DFT results

Crystal; Symmetry; System; Functional; Band gap by G0W0 from r2SCAN [eV]; Least direct gap within one spin by G0W0 from r2SCAN [eV]; Splitting of the conduction edge between the spins by G0W0 from r2SCAN [eV]; Splitting of the valence edge between the spins by G0W0 from r2SCAN [eV]; experiment
SrV2O5; Pmmn; start: r²SCAN; G0W0 from r²SCAN; 2.55; 2.60; 0.00; 0.00; -
rock-salt MnO; Fm-3m; start: r²SCAN; G0W0 from r²SCAN; 2.84; 3.35; 0.00; 0.00; band gap = 3.6 eV (manganosite)